Computed values

## ordered WGe₀.₅Si₁.₅ (Pm, #6)
r2SCAN results
a: 4.563 Å
unit-cell parameter b: 4.586 Å
length of lattice vector c: 7.933 Å
crystallographic density Dx: 10.49 g/cm3
average nearest-neighbor distance: 2.592 Å
∠(a, c) of the conventional cell: 90.29 degrees

## GeSb₂Te₄, ultrathin sheet
PET-MAD-S 1.6 (machine-learned potential) results
remark: doubtful: it includes the strain energy of another functional's geometry
formation enthalpy: -0.09 eV per atom

## CaNb₂V₂O₁₁ (R3̄m, #166)
PBE+U results
net magnetization: 0.00 μ_B/atom

## gamma-TiAl
EAM (force field) results
atomic volume: 16.7 Å³ per atom